Q: What does r²SCAN+rVV10 with HSE06 band edges give for a Pm-3m LaPd3(100)/F-43m AlSb(100) stack, lattice match 2 (remark: this method failed a lab check: a barrier's change between two metals on one substrate)?
A: The Schottky barrier to the conduction band is 0.931 eV and the Schottky barrier to the valence band is 0.623 eV.

Task: estimate the r²SCAN with HSE06 band edges result for the EuSi2–SiGe(100) interface.
Answer: Schottky barrier to the conduction band 0.805 eV and Schottky barrier to the valence band 0.230 eV

Q: What does r²SCAN with HSE06 band edges give for RhGe on Ga2AsSb(110) (remark: this method failed a lab check: a barrier's change between two contacts on one III–V crystal; this method failed a lab check: a barrier's change between two nitrides or other such compounds on Si or Ge)?
A: The Schottky barrier to the conduction band is 0.115 eV and the Schottky barrier to the valence band is 0.297 eV.

Task: estimate the r²SCAN+rVV10 with HSE06 band edges result for a Fm-3m Cu(110)/P42/nmc HfO2(100) stack, lattice match 2 (remark: this method failed a lab check: a barrier's change between two metals on one substrate).
Answer: Schottky barrier to the conduction band 2.08 eV and Schottky barrier to the valence band 4.22 eV

Q: What does r²SCAN with HSE06 band edges give for the Ni–BeTe(110) interface (remark: this method failed a lab check: a barrier's change between two contacts on one III–V crystal; this method failed a lab check: a barrier's change between two nitrides or other such compounds on Si or Ge)?
A: The Schottky barrier to the conduction band is 1.37 eV and the Schottky barrier to the valence band is 1.04 eV.

Task: estimate the r²SCAN+rVV10 with HSE06 band edges result for I41/amd Mo2N(001) on Fm-3m SrS(100), fit 2 (remark: this method failed a lab check: a barrier's change between two metals on one substrate).
Answer: Schottky barrier to the conduction band 0.472 eV and Schottky barrier to the valence band 2.94 eV

Task: estimate the r²SCAN+rVV10 with HSE06 band edges result for a Pbcn Mo2C(101)/P42/nmc HfO2(101) stack (remark: this method failed a lab check: a barrier's change between two metals on one substrate).
Answer: Schottky barrier to the conduction band 2.61 eV and Schottky barrier to the valence band 3.69 eV

Q: What does r²SCAN+rVV10 with HSE06 band edges give for Ru(10-11)/monolayer MoTe2 (remark: this method failed a lab check: a barrier's change between two contacts, against spectra)?
A: The Schottky barrier to the conduction band is 0.821 eV and the Schottky barrier to the valence band is 0.555 eV.

Task: estimate the r²SCAN+rVV10 with HSE06 band edges result for a Pm-3m ZrRu(100)/P63mc AlN(11-20) stack, lattice match 2 (remark: this method failed a lab check: a barrier's change between two metals on one substrate).
Answer: Schottky barrier to the conduction band 3.13 eV and Schottky barrier to the valence band 2.51 eV

Q: What does r²SCAN+rVV10 with HSE06 band edges give for Cr(110) on La2SiO5(−101) (X1 oxyorthosilicate structure)?
A: The Schottky barrier to the conduction band is 2.05 eV.

Task: estimate the r²SCAN+rVV10 with HSE06 band edges result for Fm-3m Al(100) on F-43m ZnSe(100), fit 2 (remark: this method failed a lab check: a barrier's change between two metals on one substrate).
Answer: Schottky barrier to the conduction band 0.931 eV and Schottky barrier to the valence band 1.41 eV
Measurements on Al on ZnSe find a Schottky barrier for electrons of 0.76 eV (300 K, n-type) and a Schottky barrier for holes of 1.94 eV (interface Fermi level above valence band maximum).

Task: estimate the r²SCAN+rVV10 with HSE06 band edges result for Fm-3m TiN(100) on I-42d CdSnP2(100) (remark: this method failed a lab check: a barrier's change between two metals on one substrate).
Answer: Schottky barrier to the conduction band 0.375 eV and Schottky barrier to the valence band 0.824 eV